{"formula": "NiSi2", "sg": "Fm-3m", "case": "Ti migration by the vacancy mechanism, on Ni's site, paired with a vacancy of Ni", "xc": "RPBE on r2SCAN geometries", "remark": "not checked against measurements", "binding energy of the solute–vacancy pair (positive values mean binding) [eV]": 0.67}
{"formula": "Mo-Al compound Mo3Al", "sg": "#223", "case": "vacancy-mediated migration of Cr, on Mo's site, paired with a vacancy of Mo", "xc": "DFT (r2SCAN)", "remark": "not checked against measurements", "binding energy of the solute–vacancy pair (positive values mean binding) [eV]": 0.09}
{"formula": "nickel silicide NiSi", "sg": "#62", "case": "vacancy-mediated migration of Sb, on Si's site, paired with a vacancy of Si, axes b < a < c", "xc": "DFT (r2SCAN)", "remark": "not checked against measurements", "binding energy of the solute–vacancy pair (positive values mean binding) [eV]": 0.53}
{"formula": "Ni-Al compound Ni2Al3", "sg": "#164", "case": "vacancy-mediated migration of Re, on Ni's site, paired with a vacancy of Ni", "xc": "DFT (r2SCAN)", "remark": "not checked against measurements", "binding energy of the solute–vacancy pair (positive values mean binding) [eV]": 0.40}
{"formula": "Ti2CN", "sg": "I41/amd", "case": "Be migration by the vacancy mechanism, an ordered alloy, on Ti's site, paired with a vacancy of Ti", "xc": "optB86b-vdW on r2SCAN geometries", "remark": "not checked against measurements", "binding energy of the solute–vacancy pair (positive values mean binding) [eV]": 0.03}
{"formula": "Ni2Si", "sg": "Pnma", "case": "Os migration by the vacancy mechanism, on Ni's site, paired with a vacancy of Ni, axes b < a < c", "xc": "RPBE on r2SCAN geometries", "remark": "not checked against measurements", "binding energy of the solute–vacancy pair (positive values mean binding) [eV]": 0.15}
{"formula": "tantalum aluminum carbide Ta2AlC", "sg": "#194", "case": "vacancy-mediated migration of Ca, starting from Ca on Al's site and a vacancy of Al, whose lowest pair has Ca moved to Ta's site", "xc": "PBEsol on r2SCAN geometries", "remark": "not checked against measurements; the host rearranges differently round the pair and the lone vacancy", "binding energy of the solute–vacancy pair (positive values mean binding) [eV]": -0.08}
{"formula": "Sc-Al compound ScAl", "sg": "#221", "case": "vacancy-mediated migration of La, on Sc's site, paired with a vacancy of Sc", "xc": "optB86b-vdW on r2SCAN geometries", "remark": "not checked against measurements; may not be converged with the cell's size", "binding energy of the solute–vacancy pair (positive values mean binding) [eV]": 0.23}
{"formula": "hafnium nitride HfN", "sg": "#225", "case": "vacancy-mediated migration of Ge, on N's site, paired with a vacancy of N", "xc": "PBEsol on r2SCAN geometries", "remark": "not checked against measurements", "binding energy of the solute–vacancy pair (positive values mean binding) [eV]": 0.20}
{"formula": "hafnium carbide HfC", "sg": "#225", "case": "vacancy-mediated migration of Si, on C's site, paired with a vacancy of C", "xc": "PBEsol on r2SCAN geometries", "remark": "not checked against measurements", "binding energy of the solute–vacancy pair (positive values mean binding) [eV]": 0.13}
{"formula": "molybdenum phosphide MoP", "sg": "#187", "case": "vacancy-mediated migration of Ga, on Mo's site, paired with a vacancy of Mo", "xc": "RPBE on r2SCAN geometries", "remark": "not checked against measurements; a structure wasn't relaxed in its final electronic state", "binding energy of the solute–vacancy pair (positive values mean binding) [eV]": 0.43}
{"formula": "Ru-Al compound RuAl", "sg": "#221", "case": "vacancy-mediated migration of Hf, starting from Hf on Ru's site and a vacancy of Ru, whose lowest pair has Hf moved to Al's site", "xc": "RPBE on r2SCAN geometries", "remark": "not checked against measurements; the host rearranges differently round the pair and the lone vacancy", "binding energy of the solute–vacancy pair (positive values mean binding) [eV]": 0.43}
{"formula": "vanadium nitride V2N", "sg": "#162", "case": "vacancy-mediated migration of Zr, on V's site, paired with a vacancy of V", "xc": "DFT (r2SCAN)", "remark": "not checked against measurements", "binding energy of the solute–vacancy pair (positive values mean binding) [eV]": 0.31}
{"formula": "titanium silicide TiSi2", "sg": "#70", "case": "vacancy-mediated migration of Ir, starting from Ir on Si's site and a vacancy of Si, whose lowest pair has Ir moved to Ti's site, axes a < b < c", "xc": "PBEsol on r2SCAN geometries", "remark": "not checked against measurements; the host rearranges differently round the pair and the lone vacancy", "binding energy of the solute–vacancy pair (positive values mean binding) [eV]": 1.29}
{"formula": "tantalum carbide Ta2C", "sg": "#164", "case": "vacancy-mediated migration of vanadium, on Ta's site, paired with a vacancy of Ta", "xc": "DFT (r2SCAN)", "remark": "not checked against measurements", "binding energy of the solute–vacancy pair (positive values mean binding) [eV]": 0.10}
{"formula": "MoC", "sg": "P-6m2", "case": "Bi migration by the vacancy mechanism, on Mo's site, paired with a vacancy of Mo", "xc": "RPBE on r2SCAN geometries", "remark": "not checked against measurements; the host rearranges differently round the pair and the lone vacancy", "binding energy of the solute–vacancy pair (positive values mean binding) [eV]": 1.42}